Computed values

According to DFT (PBEsol), the (100) surface plane of tetragonal Ag2 Co1 Sn1 [#129] (slab thickness = 8.2 Å) has a mean NN distance of 2.637 Å, a slab thickness between the outermost nuclei of 6.344 Å and a minimum distance between any two atoms of 2.493 Å.